Simulation summary

YHf2Rh3 [P4/mmm] / optB88-vdW / DOS near EF (about ±0.4 eV) 0.718 states/eV per atom
TiMoB4 [P6/mmm], C substituting for B, 1 in 16 / r²SCAN / a 3.022 Å / lattice parameter c 6.483 Å / mean dopant–neighbour distance over the 3 closest atoms 1.696 Å / atomic volume change ΔΩ/Ω0 -0.436 %
Ag3Cu4 [I4mm] / LAK (remark: doubtful: it includes the strain energy of another functional's geometry) / E_f 0.13 eV atom⁻¹
Ni7RhAl8 [Fd-3m], large pair separation / r2SCAN+rVV10 / DOS near EF (about ±0.4 eV) 0.430 states/eV per atom
SrAgSi [I-4m2], Au substituting for Ag, 1 in 10 / r²SCAN / ΔE_sub -0.96 eV
Th2Ge, (101) thin film, ~12 Å thick, outermost Ge replaced by Ga / HSE06 / WF 3.05 eV
Ta2NbMo5 [I4/mmm], (100) facet, 6.7 Å thin film / r²SCAN / WF 4.70 eV
Hg2ZnS3 [Cmc21] / SevenNet-l3i5 (machine-learned potential) / E_f -0.35 eV atom⁻¹
Sb2SeTe2 [C2/m], nanosheet, 2-layer-thick film / r2SCAN+D3(BJ) / valence band maximum below the vacuum level 4.95 eV
CrP2 [C2/m], (100) surface, 17.6 Å film / HSE06 / calculated band gap Eg 0.00 eV
Mg7Sn [I4/mmm], Al replacing Sn (AlSn), sublattice concentration 1/9 / SevenNet-0 (machine-learned potential) / ΔE_sub 0.43 eV
1T-PtSe2 [P-3m1], Ru replacing Pt (RuPt), sublattice concentration 1/9 / PET-OMat-S (machine-learned potential) (remark: doubtful: it includes the strain energy of another functional's geometry) / ΔE_sub 0.67 eV
TaNb2W2Si10 [Fmmm] / PET-OMat-S (machine-learned potential) / bulk modulus 184 GPa
CaZnGe [P31m], neutral antisite Zn on the Ge sublattice (ZnGe) (3-fold site), 27-atom simulation cell / HSE12s / DOS near EF (about ±0.4 eV) 0.174 states/eV per atom
Si2GeSn [Fmm2], (010) facet, 14.5 Å film with H-terminated surfaces / HSE06 / electron affinity (EA) 3.63 eV
Zr6RuIn [R-3], (10-10) facet, 7.0 Å thin film / PBEsol / DOS near EF (about ±0.2 eV) 1.300 states/eV per atom